DFT results

According to DFT-PBE, Ta4TiNbC2N4 [No. 156] (remark: doubtful) has a total magnetic moment per atom of 0.05 Bohr magnetons per atom.

According to BLYP, Ti3Co3GeSi2 [P-6] has a total magnetic moment per atom of 0.00 Bohr magnetons per atom.

At the DFT-PBEsol level, ZnNi2O4 [Imma] (-2.25% uniaxial strain along [100]) shows a total magnetic moment per atom of 0.12 Bohr magnetons per atom.

At the PBE+U level, Eu2Rh5B4 [No. 69] shows a total magnetic moment per atom of 1.25 Bohr magnetons per atom.

According to DFT (r2SCAN), CsCoSiO4 [No. 33] has a total magnetic moment per atom of 0.00 Bohr magnetons per atom.

According to PBE+D3(BJ), HfVSe4 [No. 10] ((100) biaxial strain, ε = -1.5%) has a total magnetic moment per atom of 0.19 Bohr magnetons per atom.

At the DFT-PBE level, CrCoZnSi [No. 216] (at 6 GPa) shows a total magnetic moment per atom of 0.75 Bohr magnetons per atom.

At the DFT (r2SCAN) level, Co4B3 [C2/c] (at 2.5 GPa) shows a total magnetic moment per atom of 0.49 Bohr magnetons per atom.

At the DFT-PBE level, Heusler MnNi2Sn shows a total magnetic moment per atom of 1.02 Bohr magnetons per atom. When it is measured, the saturation moment per atom is 1.02 μB.

At the DFT-PBEsol level, HgMnTe2 [No. 115] (remark: not the ground state) shows a total magnetic moment per atom of 1.24 Bohr magnetons per atom.

According to DFT (LDA), cubic Laves phase ZrCo2 (using the ZrCr2 cell parameters) has a total magnetic moment per atom of 0.00 Bohr magnetons per atom.

According to DFT (r2SCAN), SrFe2ZrO6 [No. 155] has a total magnetic moment per atom of 0.91 Bohr magnetons per atom.

According to DFT-PBE, MnFeCo2Ni4 [No. 12] (under uniaxial strain of -3.6% in the [001] direction, other dimensions fixed) has a total magnetic moment per atom of 1.25 Bohr magnetons per atom.

At the revPBE level, Ba3TaTi2O9 [No. 123] (under uniaxial strain of -1.5% in the [100] direction) shows a total magnetic moment per atom of 0.03 Bohr magnetons per atom.

According to DFT (LDA), CaMnO3 [Pm-3m] (at 2.5 GPa) has a total magnetic moment per atom of 0.00 Bohr magnetons per atom.

According to PBE+U, Na2CdFeF7 [No. 74] has a total magnetic moment per atom of 0.00 Bohr magnetons per atom.

According to DFT (r2SCAN), AgFe2BiO4 [No. 129] has a total magnetic moment per atom of 0.00 Bohr magnetons per atom.

At the PBE+U level, FeNbO3F2 [Cmcm] shows a total magnetic moment per atom of 0.00 Bohr magnetons per atom.

According to PBE+U, MgFe10ZnO16 [Cm] has a total magnetic moment per atom of 0.00 Bohr magnetons per atom.

At the DFT (LDA) level, MnCoGe [No. 194] ((0001) biaxial strain, ε = -1%) shows a total magnetic moment per atom of 1.01 Bohr magnetons per atom. When unstrained MnCoGe (Ni2In type, P63/mmc) is measured, the saturation moment per atom is 0.92 μB.

According to DFT-PBE, body-centered cubic nickel has a total magnetic moment per atom of 0.54 Bohr magnetons per atom. When Ni (bcc, Im-3m) is measured, the saturation moment per atom is 0.52 μB (film, grown on GaAs(100), thickness up to 3.5 nm).

According to DFT-PBE, YCrAl3 [No. 62] has a total magnetic moment per atom of 0.47 Bohr magnetons per atom.

At the DFT (LDA) level, LaMnBiO [No. 129] (at 4 GPa) shows a total magnetic moment per atom of 0.00 Bohr magnetons per atom.

At the DFT-PBEsol level, FeCd13 [C2/m] (+3% uniaxial strain along [010]) (remark: doubtful) shows a total magnetic moment per atom of 0.15 Bohr magnetons per atom.

At the PBE+U level, SrCo3Rh4O12 [No. 204] shows a total magnetic moment per atom of 0.10 Bohr magnetons per atom.

At the DFT-PBEsol level, HfZrTi2Cr8 [P3m1] (on the lattice of HfZrTi2W8) (remark: doubtful) shows a total magnetic moment per atom of 0.05 Bohr magnetons per atom.

At the rev-vdW-DF2 level, MnSn [No. 198] shows a total magnetic moment per atom of 1.11 Bohr magnetons per atom.

According to DFT-PBE, a nanosheet of CrTe2 (chromium ditelluride) has a total magnetic moment per atom of 0.00 Bohr magnetons per atom.

According to DFT-PBEsol, Cd2MnS3 [No. 44] (under uniaxial strain of +2.25% in the [010] direction) has a total magnetic moment per atom of 0.83 Bohr magnetons per atom.

According to DFT (r2SCAN), Pb2FeNbO6 [No. 225] (at 5 GPa) has a total magnetic moment per atom of 0.50 Bohr magnetons per atom.

At the DFT-PBE level, CoGe [Pm-3m] shows a total magnetic moment per atom of 0.37 Bohr magnetons per atom.

According to r²SCAN+rVV10, Nb2ZrMoO8 [Pmm2] (+3% uniaxial strain along [010]) has a total magnetic moment per atom of 0.00 Bohr magnetons per atom.